Q: What does DFT (LDA) give for Co replacing Sn in rocksalt tin(II) selenide (1 out of 16) (remark: doubtful)?
A: The total spin moment per cell is 0.003 Bohr magnetons and the largest atomic spin magnetic moment is 0.003 Bohr magnetons.

Q: What does HSE06+D3(BJ) give for In replacing vanadium in 1T-vanadium diselenide (1 out of 9) (remark: doubtful)?
A: The total spin moment per cell is 3.508 Bohr magnetons and the largest atomic spin magnetic moment is 2.197 Bohr magnetons.

Task: estimate the r2SCAN+rVV10 result for Cl replacing F in SrMnF6 (R-3m) (1 out of 24).
Answer: total spin moment per cell 12 Bohr magnetons and largest atomic spin magnetic moment 2.572 Bohr magnetons

Q: What does DFT (r2SCAN) give for Hf replacing Mg in ilmenite magnesium metatitanate (1 out of 8)?
A: The total spin moment per cell is 1.999 Bohr magnetons and the largest atomic spin magnetic moment is 0.276 Bohr magnetons.

Task: estimate the DFT (r2SCAN) result for a neutral H interstitial in LiCa4B3N6 (Im-3m) (simulation box of 28 atoms).
Answer: total spin moment per cell 1 Bohr magnetons and largest atomic spin magnetic moment 0.154 Bohr magnetons

Task: estimate the r2SCAN+D3(BJ) result for C replacing In in β-indium monoselenide (1 out of 16) (remark: doubtful: the moment doesn't fit the electron count, so bands are partly filled on this k-mesh).
Answer: total spin moment per cell 0.556 Bohr magnetons and largest atomic spin magnetic moment 0.103 Bohr magnetons

Task: estimate the DFT (PBEsol) result for Mo substituting for Sr in SrAl4O7 (C2/c) (1 in 4).
Answer: total spin moment per cell 4 Bohr magnetons and largest atomic spin magnetic moment 2.474 Bohr magnetons

Task: estimate the DFT (r2SCAN) result for Sb replacing Se in calcium selenite (CaSeO3) (P21/c) (1 out of 8).
Answer: total spin moment per cell 1 Bohr magnetons and largest atomic spin magnetic moment 0.168 Bohr magnetons

Q: What does DFT (PBEsol) give for Pb replacing Al in monoclinic trisodium hexafluoroaluminate (1 out of 4)?
A: The total spin moment per cell is 1 Bohr magnetons and the largest atomic spin magnetic moment is 0.216 Bohr magnetons.

Q: What does hybrid DFT (HSE06) give for a neutral Sr vacancy in Ba6Sr2Pd (Fm-3m) (simulation box of 36 atoms) (remark: doubtful)?
A: The total spin moment per cell is 2 Bohr magnetons.

Task: estimate the DFT (PBEsol) result for P replacing O (3-fold site) in silver gallium oxide (AgGaO2) (Pna21) (1 out of 16).
Answer: total spin moment per cell 0.907 Bohr magnetons and largest atomic spin magnetic moment 0.164 Bohr magnetons

Q: What does DFT (r2SCAN) give for a neutral Y vacancy in YTaN2O (Pmc21) (simulation box of 40 atoms)?
A: The total spin moment per cell is 3 Bohr magnetons and the largest atomic spin magnetic moment is 0.612 Bohr magnetons.